Simulation summary

crystal & system & theory & remark & result \\
\hline
C interstitial in an electrode/dielectric/electrode stack of amorphous HfO2 between TiN(001) & in the terminating plane of the electrode at interface 1, density 8.6×10¹³ cm⁻² & DFT (PBEsol) & one site in one model; not checked against measurements & formation energy at the electrode's Fermi level (against graphite) 1.75 eV \\
interstitial boron in an amorphous HfO2–amorphous SiO2 dielectric stack between TiN(001) electrodes, O-rich by 1.7 atoms per nm² & 1.5 Å from the electrode's outer plane at interface 1 (with the amorphous HfO2), 8.6×10¹³ per cm² & DFT (PBEsol) & one site in one model; includes a wider rearrangement of the stack; not checked against measurements & formation energy at the electrode's Fermi level (against α-rhombohedral B) 0.80 eV \\